Sc2TaNbAg4 (Pmm2, no. 25) was studied in GGA-PBEsol, where its E_f equals 0.11 eV/atom.
NaCu3Cr2F12 (Cmmm, no. 65) was studied in PBE+U, where its E_f equals -2.43 eV/atom.
Within GGA-PBE, Hf2AgIn (P4mm, no. 99) (remark: doubtful: it includes the strain energy of another functional's geometry) is found to have an E_f of -0.06 eV/atom.
SiGe5Sb8 (Pm) was studied in r²SCAN (remark: doubtful: it includes the strain energy of another functional's geometry), where its E_f equals 0.33 eV/atom.
Within GGA-PBE, ordered TiSi0.5Ge1.5 (Cm, no. 8) is found to have an E_f of -0.14 eV/atom.
Pd3CuSn2 (Immm, no. 71) was studied in GGA-PBEsol (remark: doubtful: it relaxed to a cell whose proportions differ from the given one's by over 8%), where its E_f equals -0.40 eV/atom.
GaBSb2 (P-6m2) was studied in r2SCAN+rVV10, where its E_f equals 0.84 eV/atom.
BaCaZr2O6 (P4/mmm) was studied in GGA-PBEsol, where its E_f equals -3.33 eV/atom.
Within PET-OMAD-S (machine-learned potential), TlYTe2 (I4/mcm, no. 140) is found to have an E_f of -0.83 eV/atom.
PbNbO3 (Pm-3m) was studied in GGA-PBEsol, where its E_f equals -2.07 eV/atom.
Within GGA-PBE, PbWS4 (I4_1/a, no. 88) is found to have an E_f of -0.44 eV/atom.
ordered Hf0.2Zr0.8N (I4/m, no. 87) was studied in WC (remark: doubtful: it includes the strain energy of another functional's geometry), where its E_f equals -1.94 eV/atom.